First-principles data

Pb/F co-substituted rutile TiO$_2$ (1 Ti-site Pb and 2 O-site F per 8 f.u.), most stable arrangement identified, unstressed, Imm2 (No. 44), ideal rutile frame with a ≤ b
functional: PBEsol on r2SCAN+rVV10 geometries
remark: this method missed its lab check
optical permittivity along a: 5.82
optical permittivity along b: 5.82
optical permittivity along c: 6.39

MeNH2 adsorbed on bare NiAl(110), molecular adsorption, coverage 1.08 nm⁻²
functional: r2SCAN+rVV10
remark: this method missed its lab check
adsorption energy (negative if bound): -1.18 eV

loss of one F atom from adsorbed SiH$_3$F to the surface, forming SiH$_3$* and F*, on Si-terminated Mo$_3$Si(110)
functional: harmonic transition-state theory on r2SCAN+rVV10//rev-vdW-DF2
remark: the same calculation in rev-vdW-DF2 missed its lab check on barriers
log10 of the forward rate constant in s⁻¹ (200 °C): 7.0
log10 of the forward rate constant in s⁻¹ (300 °C): 8.0
log10 of the forward rate constant in s⁻¹ (400 °C): 8.7
log10 of the backward rate constant in s⁻¹ (300 °C, per site at unit coverages): 9.9
log10 of the reaction probability per collision from the gas (300 °C): 0.0

hydrogenated amorphous silicon, with 10% H (modelled as H12Si108), reaction Si-Si + NH3 → Si-NH2 + H-Si of one molecule with one Si-Si bond, at one 2.48 Å bond picked for a low transition state, with the attacked Si bonded to 1 H and 3 Si, and the leaving Si to 4 Si at angles of 101°, 118° and 126° to the bond
functional: r2SCAN+rVV10
remark: a learned potential made the glass; some cells of the glass have a lower form; the highest of 2 saddles; rough, as the saddle's unstable mode wasn't resolved
zero-point correction to the transition-state energy (relative to the free gas and the empty glass): 0.10 eV

pristine Ru(0001), HfCl4 adsorbed on a full inhibitor layer of pyridine (bound by pyridine → pyridine*; 2.5 per nm²), A = 1.57 nm² per cell
functional: transition-state theory on rev-vdW-DF2//r2SCAN+rVV10
remark: not checked against measurements; the inhibitors move aside, over an unknown barrier; with estimated vibrations
Arrhenius activation energy of molecular desorption (250 °C): 0.94 eV
log10 of the rate constant of molecular desorption in s⁻¹ (150 °C): 6.4
log10 of the rate constant of molecular desorption in s⁻¹ (250 °C): 8.6
log10 of the rate constant of molecular desorption in s⁻¹ (350 °C): 10.0

metallic silver, lattice vacancy
functional: RPBE
remark: the same calculation in PBEsol missed its lab check
isotropic principal value of the elastic dipole (positive if it expands the crystal): -2.4 eV

InGaZnO$_4$ in the amorphous state, O atom (bonded to 1 In, 1 Ga and 1 Zn; 3.93 Å from the defect) at an O vacancy holding one H (charge -1; as H on metal; the missing O was bonded to 3 In; nearest metals In at 1.9 Å, In at 2.0 Å, In at 2.2 Å, Zn at 3.0 Å and In at 3.1 Å)
functional: LAK on r2SCAN geometries
remark: such values missed their lab check; a learned potential made the glass; it may ionize in a larger cell; metals trap two of the electrons, and in HSE06 such forms are almost never as stable as charge +1
quadrupole coupling C_Q of ¹⁷O: 3.56 MHz

gas-phase ion-pair dissociation e⁻ + SiH$_2$(AsH$_3$) → SiH(AsH$_3$)⁺ + H⁻ + e⁻
functional: r2SCAN-D4//ωB97X-D3(BJ)
remark: not checked against measurements
thermochemical threshold energy at 0 K: 9.52 eV